DFT results

Q: What does r2SCAN+rVV10 give for orthorhombic Ca2MgSb2 (space group Cmc2_1)?
A: The first-neighbor distance r(Mg–Sb) is 2.78 Å and the first-neighbor distance r(Ca–Sb) is 3.14 Å.

Task: estimate the r2SCAN+rVV10 result for K2Zn2AsP (space group P-6m2).
Answer: me* (DOS) 0.15 m_0, effective conduction band density of states (300 K) 1.4e+18 cm^-3, energy offset of the second conduction band from the first 0.57 eV, effective mass of holes 0.43 m_0, mh* (DOS) 1.5 m_0 and effective density of states in the valence band at 300 K 4.6e+19 cm^-3

Q: What does r2SCAN+rVV10 give for monoclinic Rb6H5Cl (space group C2/m)?
A: The first-neighbor distance r(Rb–H) is 2.89 Å and the first-neighbor distance r(Rb–Cl) is 3.18 Å.

Q: What does r2SCAN give for ScTiC2 (space group P63/mmc)?
A: The imaginary part of the interband dielectric function at 0.5 eV is 11, the imaginary part of the interband dielectric function at 0.75 eV is 8.2, the imaginary part of the interband dielectric function at 1 eV is 6.2, the imaginary part of the interband dielectric function at 1.25 eV is 5.1, the imaginary part of the interband dielectric function at 1.5 eV is 6.8 and the imaginary part of the interband dielectric function at 2 eV is 13.